DFT results

| Compound | Symmetry | Case | Method | Result | experiment |
|---|---|---|---|---|---|
| Mg₂Ge₃O₈ | C2/m | - | DFT-r2SCAN | theoretical density 4.88 g/cc; ΔE vs. competing phases 37 meV per atom; cohesive energy 5.10 eV per atom | - |
| LuMnAsTe | P4/nmm | - | r2SCAN+rVV10 | theoretical density 6.87 g/cc; ΔE vs. competing phases 157 meV per atom; cohesive energy 4.39 eV per atom; electronic DOS g(EF) 0.24 per eV per atom | - |
| NaGd₄H₃Br₈ | Pm | - | DFT-r2SCAN | theoretical density 5.33 g/cc; ΔE vs. competing phases 36 meV per atom; cohesive energy 3.86 eV per atom | - |
| Sc₃Sn₄B | P222₁ | - | DFT-r2SCAN | theoretical density 6.11 g/cc; ΔE vs. competing phases 62 meV per atom; cohesive energy 4.46 eV per atom; electronic DOS g(EF) 0.48 per eV per atom | - |
| Mn₈Ge | I4/mmm | - | DFT-r2SCAN | theoretical density 6.60 g/cc; ΔE vs. competing phases 31 meV per atom; cohesive energy 3.34 eV per atom; electronic DOS g(EF) 0.56 per eV per atom | - |
| PdGeS3 | C2/m | no spin | r2SCAN+rVV10 | theoretical density 4.27 g/cc; cohesive energy 3.98 eV per atom | PdGeS3 (monoclinic): density 4.298 g/cm³ (X-ray density) |
| Fe₉Sn | I4/m | - | DFT-r2SCAN | theoretical density 8.18 g/cc; ΔE vs. competing phases 46 meV per atom; cohesive energy 4.48 eV per atom; electronic DOS g(EF) 0.48 per eV per atom | - |
| Bi2B9S9 | P-1 | no spin | r2SCAN+rVV10 | theoretical density 3.83 g/cc; cohesive energy 4.87 eV per atom; electronic DOS g(EF) 0.003 per eV per atom | - |
| NiB8 | C2/m | - | DFT-r2SCAN | theoretical density 3.53 g/cc; ΔE vs. competing phases 81 meV per atom; cohesive energy 5.99 eV per atom; electronic DOS g(EF) 0.14 per eV per atom | - |
| SrZr2VN5 | Imm2 | - | DFT-r2SCAN | theoretical density 5.89 g/cc; ΔE vs. competing phases 91 meV per atom; cohesive energy 6.09 eV per atom | - |
| TaVGe₂ | Pbam | spin polarization neglected | DFT-r2SCAN | theoretical density 9.94 g/cc; cohesive energy 5.28 eV per atom; electronic DOS g(EF) 0.706 per eV per atom | - |
| Ba₂Al₂Te₅ | R3̄m | - | DFT-r2SCAN | theoretical density 4.66 g/cc; ΔE vs. competing phases 233 meV per atom; cohesive energy 3.59 eV per atom | - |
| SrW₂O₇ | P4/mmm | - | DFT-r2SCAN | theoretical density 6.54 g/cc; ΔE vs. competing phases 237 meV per atom; cohesive energy 6.18 eV per atom | - |
| K₂Na₃B₃ | I4/mmm | - | DFT-r2SCAN | theoretical density 1.11 g/cc; ΔE vs. competing phases 79 meV per atom; cohesive energy 2.91 eV per atom; electronic DOS g(EF) 0.32 per eV per atom | - |
| CrHfNSe₂ | P3 | - | r2SCAN+rVV10 | theoretical density 7.66 g/cc; ΔE vs. competing phases 29 meV per atom; cohesive energy 5.49 eV per atom; electronic DOS g(EF) 0.17 per eV per atom | - |
| La₂NiCoO₆ | P2₁/c | - | r2SCAN+U | theoretical density 7.11 g/cc; ΔE vs. competing phases -12 meV per atom | - |